DFT results

| compound | symmetry | system | method | result |
|---|---|---|---|---|
| Ba3Sc(CO3)F7 | Cmcm | - | phonons at Γ and the response to a field (r2SCAN) | ħω_po 30 meV |
| HgBeTe2 | I-42d | temperature: 600, carriers: electrons, doping: 19 | DFT (r2SCAN) | ħω_po 13 meV; longitudinal modulus M passed to AMSET 82 GPa |
| NaSrP | P-62m | temperature: 300, carriers: electrons, doping: 19 | DFT (r2SCAN) | ħω_po 32 meV; longitudinal modulus M passed to AMSET 83 GPa |
| orthorhombic barium disilicide | Pnma | temperature: 300, carriers: electrons, doping: 19 | DFT (r2SCAN) | ħω_po 20 meV; longitudinal modulus M passed to AMSET 61 GPa |